Calculated properties

* RbAlO2 (space group Fd-3m): DFT (PBE) conduction-band effective mass 0.39 m0
* CaF2-type PtAl₂, -2% isotropic strain within the (001) plane: DFT (PBE) density of states within about 0.2 eV of the Fermi energy 0.397 states/eV per atom, ⟨vF⟩ 9.727 10⁵ m/s, energy relative to the unstrained structure 6.387 meV per atom, average in-plane stress (tensile positive) -2.725 GPa
* As1 F1 Mg2 (space group R3̄m, rhombohedral), at 10 gigapascals: DFT (PBEsol) c lattice constant 9.069 Å, D_calc 4.104 g/cm³, ⟨dNN⟩ 2.130 Å, average nearest-neighbor distance at the 14-coordinate Mg site 2.881 Å
* Mo1 Te4 W1 (space group P3̄m1, trigonal): DFT-LDA calculated minimum direct energy gap 0.915 eV
* PbSi9 (space group I-4): PET-OMAD-S (machine-learned potential) cell volume per atom 21.5 A^3/atom
* InAlO3 (space group C2/m), at 2 GPa: DFT (PBE) conduction-band effective mass 0.29 m0
* Hg1 N2 Ti2 (space group P4mm, tetragonal), at 5 gigapascals: DFT (PBEsol) cell volume per atom 15.2 A^3/atom
* Mg4SnSiO8 (space group F-43m): MACE-MPA-0 (machine-learned potential) Voigt–Reuss–Hill shear modulus 80.66 GPa, Young's modulus (Voigt–Reuss–Hill average) 206.8 GPa, elastic tensor component C11 238.2 GPa, elastic tensor component C12 117.6 GPa, elastic tensor component C44 98.02 GPa, ν (Hill average) 0.282
* Cl3 Mn2 N3 Y2 (space group P6̄m2, hexagonal): PET-OMat-S (machine-learned potential) (remark: without LO-TO splitting) ω_max(Γ) 568 1/cm
* O5 Se2 Zn1 (space group C2/c, monoclinic): PBE+D3(BJ) (remark: doubtful: it includes the strain energy of another functional's geometry) ΔEf -0.84 eV per atom [expt.: O5 Se2 Zn1 (Pbcn): formation enthalpy = -888.3 kJ/mol (298 K, approximate, derived from dissolution enthalpy, acid solution calorimetry)]
* Ag6 Au1 Pd1 (space group P4/mmm, tetragonal), uniaxial [001] strain of -3%: DFT (PBEsol) density of states within about 0.2 eV of the Fermi energy 0.239 states/eV per atom, energy relative to the unstrained structure 2.714 meV per atom, uniaxial stress (tension positive) -1.648 GPa
* O6 Sn5 (space group P2₁/c, monoclinic), uniaxial [001] strain of +1.2%: rev-vdW-DF2 unit-cell parameter a 13.73 Å, length of lattice vector b 4.876 Å, c lattice constant 5.915 Å, D_calc 5.789 g/cm³, ⟨dNN⟩ 2.096 Å, minimum first-shell distance around O 2.094 Å